DFT results

Bi6SeS5Te3 in Cm by GAM (remark: doubtful: it includes the strain energy of another functional's geometry) => Bi2Se2Te–Bi2S2Te mixing energy (R-3m endmembers as reference) 0.128 meV atom⁻¹
Bi6Se2S4Te3 in Cm by HSE06+D3 => Bi2Se2Te–Bi2S2Te mixing energy (R-3m endmembers as reference) 0.755 meV atom⁻¹